Compound  Symmetry  System  Functional  Result
cubic NiPt3Si8  Pm-3m, no. 221  -  MS-B86bl  volume 15.3 Å³/atom
cubic Ca2Sn  -  -1% uniaxial strain along [001]  r²SCAN  energy relative to the unstrained cell 0.761 meV/atom; uniaxial stress, positive in tension -0.644 GPa
tetragonal InGa4P2As3  I-4m2, no. 119  -  MACE-MPA-0 (machine-learned potential)  formation energy -0.34 eV/atom
orthorhombic Cd2Zn2S3Se  Cmm2, no. 35  -  BEEF-vdW  electron effective mass 0.13 m_e